According to G₀W₀@HSE06, AlCrCl₆ (C2, no. 5) has a smallest same-spin direct gap from G0W0 on top of HSE06 of 5.49 eV, a spin splitting of the conduction band edge (HSE06+G0W0) of 1.05 eV, a QP energy gap Eg from HSE06-based G0W0 of 5.46 eV and an exchange splitting of the valence band maximum from G0W0 on top of HSE06 of 0.49 eV.